With r²SCAN, we obtain for the (001) face of ThPS (P4/nmm) (terminated by S over Th) an outer atoms move out from slab middle (S) of 0.06 Å.
With r²SCAN, we obtain for the (001) face of NdPd2Si2 (I4/mmm) (terminated by half a plane of Nd over Si) a tensile surface stress averaged over directions of 0.9 N/m.
Calculations on a missing O atom (v_O) in barium digermanate (Cmce) (Wyck. 8e, frac. coords [0.25, 0.25, 0.25]) with DD-RSH-CAM (remark: further charges may be stable) yield a transition level above valence band (+2/0) of 4.47 eV and a transition level below conduction band (+2/0) of 1.04 eV.
Calculations on a missing Te atom (v_Te) in chalcopyrite copper aluminium ditelluride (in the growth regime where the defect forms most readily) with r2SCAN+rVV10 with HSE06 band edges (remark: further charges may be stable) yield a formation energy with Fermi level at valence band top (charge -4) of 10.12 eV.
Calculations on F on Te's site in CsLiHgTe2 (I-4m2) (in the growth that favours it most) with r2SCAN+rVV10 with HSE06 band edges (remark: further charges may be stable) yield a formation energy with Fermi level in mid gap of 1.47 eV.
With r2SCAN with HSE06 band edges, we obtain for a missing In atom (v_In) in Cu2InGaS4 (I-4) (remark: further charges may be stable) a unpaired electrons (charge -1) of 2, a unpaired electrons (charge -2) of 1 and a unpaired electrons (charge -3) of 0.00.
With r²SCAN, we obtain for a random alloy of Hf0.25Sc0.75Ge2 (Cmcm) a mean nearest neighbour distances (Hf–Ge) of 2.89 Å and a mean nearest neighbour distances (Sc–Ge) of 2.90 Å.
Calculations on the (110) surface of Fe(BF4)F (C2/c) (ending in F over BF, from the bulk band edges) with HSE06 yield an ionization potential of 8.0 eV.
With r2SCAN+rVV10, we obtain for the (001) face of SrYAgTe3 (Cmcm) (terminated by half a plane of SrAgTe over Te) a filled surface states above valence top of 0.22 eV and a tensile surface stress averaged over directions of -0.1 N/m.
Calculations on H at an interstitial site (H_i) in Sr3Si2As4 (C2/c) with HSE06 yield a transition level above valence band (+1/-1) of 1.05 eV and a transition level below conduction band (+1/-1) of 0.45 eV.
With HSE06, we obtain for C on Si's site next to Sn on Si's site in α-quartz SiO2 (P3221) (remark: the host may rearrange around C_Si–Sn_Si(-1)) a binding energy (positive if they attract) (C_Si(0) + Sn_Si(-1) → C_Si–Sn_Si(-1)) of 0.94 eV.
With HSE06, we obtain for the (10-11) face of NaNdSe2 (R-3m) (terminated by half a plane of Na over Se, from the bulk band edges) (remark: 4f levels left out) an ionization potential of 5.5 eV.
With r²SCAN, we obtain for the (0001) face of UNiGa (P-62m) (terminated by Ni2Ga3 over U3Ni) a work function of 4.7 eV.
With r²SCAN, we obtain for the (101) face of Ag2HgGeS4 (I-42m) (terminated by half a plane of Hg over S) a mean surface energy of 0.31 J/m² and a mean tensile surface stress averaged over directions of -0.1 N/m.
Calculations on the (100) face of elemental bismuth (Im-3m) (terminated by Bi over Bi) with r2SCAN+rVV10 yield a tensile surface stress averaged over directions of 0.3 N/m.
Calculations on Mg3ZnCl8 (R-3m) with r2SCAN+rVV10 yield a volume of 22 Å³ per atom.
With r2SCAN with HSE06 band edges, we obtain for interstitial Si (Si_i) in SrCaSi (Pnma) a zero phonon line (electron capture at charge +2) of 0.59 eV, a relaxation energy (electron capture at charge +2) of 0.13 eV, an emission peak if radiative (electron capture at charge +2) of 0.46 eV and an emission width at 300 K (electron capture at charge +2) of 0.19 eV.
Calculations on a random solid solution of IrP0.75As2.25 (Im-3) with HSE06 yield a calculated band gap of 0.8 eV.
Calculations on GeSb4S7 (P2_1/m) with r2SCAN+rVV10 yield an energy above hull of 25 meV/atom, a cohesive energy of 3.36 eV/atom, a density of 4.46 g/cm³ and a formation energy with spin-orbit coupling of -0.288 eV/atom.
With DD-RSH-CAM, we obtain for P on Zn's site in chalcopyrite ZnGeP2 (I-42d) a transition level above valence band (+3/+2) of 0.19 eV, a transition level below conduction band (+3/+2) of 1.72 eV, a transition level above valence band (+2/+1) of 0.49 eV, a transition level below conduction band (+2/+1) of 1.42 eV, a transition level above valence band (+1/0) of 1.24 eV and a transition level below conduction band (+1/0) of 0.67 eV.
With r²SCAN, we obtain for a neutral missing O atom (v_O) in Sn3(PO4)F3 (R3) (9b site (0.09, 0.94, 0.94), under O-rich conditions) a defect formation energy of 4.3 eV.
Calculations on the W–C complex (W_In–C_O) in bixbyite diindium trioxide with HSE06 (remark: C_O–W_In(+7) has rearranged away from the named sites; the host may rearrange around C_O–W_In(+7); C_O–W_In(+7) may not be converged; C_O–W_In(+6) has rearranged away from the named sites; the host may rearrange around C_O–W_In(+6); C_O–W_In(+6) may not be converged; a level of C_O–W_In may be missing) yield a transition level above valence band (+7/+6) of 1.09 eV and a transition level below conduction band (+7/+6) of 1.51 eV.
Calculations on the (103) face of stannite copper manganese tin selenide (terminated by Se over Mn) with r²SCAN yield a work function of 5.7 eV.
Calculations on a neutral missing As atom (v_As) in La4As3 (I-43d) (μ_As at the As-rich limit) with r2SCAN+rVV10 yield a unrelaxed formation energy of 4.55 eV.
Calculations on CuSbTe (C2/m) with r2SCAN+rVV10 yield a calculated band gap with spin-orbit coupling of 0.00 eV.
Calculations on a neutral missing Zr atom (v_Zr) in Zr6CoIn2 (P-62m) (Wyckoff position 3f at (0.39, 0, 0), in the Zr-rich limit) with r²SCAN yield a unrelaxed formation energy of 2.64 eV and a change of net moment of -0.7 μB.
Calculations on P on Ge's site next to P on Ge's site in zinc-blende SiGe (F-43m) (an ordered alloy) with HSE06 (remark: P_Ge–P_Ge(0) can rearrange into a lower defect; P_Ge–P_Ge can rearrange into a lower defect) yield a net spin moment (charge 0) of 0 μB.
Calculations on hafnium(IV) silicate (I4_1/amd) with r2SCAN with HSE06 band edges yield a p type limit above valence band of 0.90 eV and a n type limit below conduction band of 0.98 eV.
With r²SCAN, we obtain for the (111) face of cuprite (red copper oxide) (terminated by O over 4 Cu) an outer atoms move out from slab middle (O) of -0.03 Å.
Calculations on an Al atom occupying a Sn lattice site (Al_Sn) in MgSnAsP (I2_12_12_1) with r2SCAN+rVV10 with HSE06 band edges yield a transition level above valence band (0/-1) of 0.04 eV and a transition level below conduction band (0/-1) of 1.67 eV.
With DD-RSH-CAM, we obtain for a K atom occupying a Ba lattice site (K_Ba) in BaMg5Bi4 (P-3m1) a transition level above valence band (0/-1) of 0.00 eV and a transition level below conduction band (0/-1) of 0.56 eV.
With HSE06, we obtain for the Si–N complex (Si_Ga–N_O) in monoclinic gallium sesquioxide (remark: the host may rearrange around N_O–Si_Ga(+6); N_O–Si_Ga(+6) may not be converged) a binding energy (positive if they attract) (Fermi level at the host's own trapped hole's level) of -1.36 eV.